Simulation summary

We ran DD-PBE0 on F_O in low-density a-InGaZnO4 (5.24 g/cm³) (at an O site originally bonded to Zn at 1.86 Å, Zn at 1.89 Å, In at 2.05 Å) (remark: a learned potential made the glass; not checked against measurements; one site in one model) and found that its ΔE_rxn of O vacancy filling (½F2 reference, charge 0 → +1, EF = EC, negative when favored) is -3.70 eV and its ΔE_rxn of O vacancy filling (½F2 reference, charge +2 → +1, EF = EC, negative when favored) is -5.32 eV.